- In at the (11-22)[1-100] symmetric tilt grain boundary in hcp Ru, most stable site, one solute atom per 0.95 nm²: r²SCAN d_min(In-Ru) at the In solute 2.69 Å, Bader charge of the In solute 0.58 e, Voronoi volume VV of solute In 15.4 Å3